Simulation summary

crystal & symmetry & method & result & experimental value \\
\hline
monoclinic Y₂C₂S & No. 12 & GGA-PBEsol & theoretical density 4.76 g/cm^3; total density of states (TDOS) at EF 0.26 per eV per atom & - \\
tetradymite-type Bi₂TeSe₂ & - & r2SCAN+rVV10 & theoretical density 7.55 g/cm^3; energy relative to competing phases 41 meV per atom; atomization energy per atom 2.95 eV per atom & density = 7.94 g/cm³ (skippenite, calculated from X-ray cell) \\
Zr2CdC & P63/mmc & r²SCAN & theoretical density 6.93 g/cm^3; energy relative to competing phases 29 meV per atom; atomization energy per atom 5.64 eV per atom; total density of states (TDOS) at EF 0.53 per eV per atom & - \\
cubic LiAlSi & No. 216 & r²SCAN & theoretical density 1.99 g/cm^3; atomization energy per atom 3.53 eV per atom & - \\